Calculations on SrPb2Zn3W2O12 (I41/acd, No. 142) with r2SCAN+U yield a net spin moment of 0.00 Bohr magnetons per atom.
With r2SCAN+U, we obtain for CaCdFeTaO6 (R3, No. 146) a net spin moment of 0.00 Bohr magnetons per atom.
Calculations on Ti2Nb5B (Cmcm) with r2SCAN yield a net spin moment of 0.00 Bohr magnetons per atom.
With r2SCAN+U, we obtain for CuBO3 (Pnma, No. 62) a net spin moment of 0.00 Bohr magnetons per atom.
Calculations on La2HgO4 (P-3m1, No. 164) with r2SCAN yield a net spin moment of 0.00 Bohr magnetons per atom.
Calculations on PaGe3 (Pm-3m, No. 221) with r2SCAN yield a net spin moment of 0.00 Bohr magnetons per atom.
Calculations on Na2TaN2 (P-3m1, No. 164) with PBEsol yield a net spin moment of 0.00 Bohr magnetons per atom.
With r2SCAN, we obtain for Mn3Fe3Si2 (R3m, No. 160) (remark: the magnetic order is undecided) a net spin moment of 0.00 Bohr magnetons per atom.
With r2SCAN+rVV10, we obtain for BaBe8As2P4 (I-4m2) a net spin moment of 0.00 Bohr magnetons per atom.
With r2SCAN, we obtain for GaO (Amm2, No. 38) a net spin moment of 0.00 Bohr magnetons per atom.
With HSE06, we obtain for B3O3N (R32, No. 155) a net spin moment of 0.00 Bohr magnetons per atom.
Calculations on Sc7Se8 (Fm-3m, No. 225) with r2SCAN yield a net spin moment of 0.00 Bohr magnetons per atom.